First-principles data

WC predicts that Mg4SSe2Te (space group Aem2) (remark: doubtful: it includes the strain energy of another functional's geometry) has a total energy with respect to the I-42m-ordered phase of 5.646 meV/atom. PET-OMat-S (machine-learned potential) predicts that Cu3SbSe4 (space group Amm2) has a total energy with respect to the I-42m-ordered phase of 34.40 meV/atom. GGA-PBEsol gives Cu2CdSiS4 (space group C2) a total energy with respect to the I-42m-ordered phase of 18.56 meV/atom. SevenNet-0 (machine-learned potential) predicts that Cu2CrSe4 (space group Aem2) (remark: doubtful: it includes the strain energy of another functional's geometry) has a total energy with respect to the I-42m-ordered phase of 99.83 meV/atom. DFT-LDA gives MgHgZn2Te4 (space group Ama2) (remark: doubtful: it includes the strain energy of another functional's geometry) a total energy with respect to the I-42m-ordered phase of 1.649 meV/atom. DFT-LDA gives Cu2InAlSe4 (space group C2) (remark: doubtful: it includes the strain energy of another functional's geometry) a total energy with respect to the I-42m-ordered phase of -0.242 meV/atom. vdW-DF2 gives In4PAsSb2 (space group C2) (remark: doubtful: it includes the strain energy of another functional's geometry) a total energy with respect to the I-42m-ordered phase of -14.19 meV/atom. optPBE-vdW predicts that Ag2CdSiTe4 (space group Aem2) (remark: doubtful: it includes the strain energy of another functional's geometry) has a total energy with respect to the I-42m-ordered phase of 59.48 meV/atom. HSE gives Tl2CdPbS4 (space group P4_2/mcm) (remark: doubtful: it includes the strain energy of another functional's geometry) a total energy with respect to the I-42m-ordered phase of 117.9 meV/atom. HSE predicts that ordered AlAs0.25Sb0.75 (space group Pmm2) has a total energy with respect to the I-42m-ordered phase of 3.857 meV/atom. MN15 gives CdHg2ZnS4 (space group C2) (remark: doubtful: it includes the strain energy of another functional's geometry) a total energy with respect to the I-42m-ordered phase of -0.648 meV/atom. GGA-PBEsol gives Mg2SnSiN4 (space group Aem2) a total energy with respect to the I-42m-ordered phase of 15.57 meV/atom.